Calculated properties

| Crystal | Symmetry | Functional | Remark | Total magnetic moment per atom [μ_B/atom] |
|---|---|---|---|---|
| TmTi2Pd9 | P4/mmm, #123 | DFT (r2SCAN) | 4f moments left out | 0.00 |
| MgBeSi2As4 | I-4, #82 | DFT (r2SCAN) | - | 0.00 |
| Ti3Rh2 | P4/mmm, #123 | DFT (r2SCAN) | - | 0.00 |
| AsTeSe4 | C2/m, #12 | r2SCAN+D3 | - | 0.00 |
| pyrochlore Cd2Ir2O7 | - | DFT (r2SCAN) | the magnetic order is undecided | 0.08 |
| Ta5Si3N | P63/mcm | DFT-PBEsol | - | 0.00 |
| ordered GaTe0.25Se0.75 | Cm, #8 | r2SCAN+rVV10 | - | 0.00 |
| Cr4Ni15Ga | P4/mmm, #123 | DFT (r2SCAN) | - | 0.39 |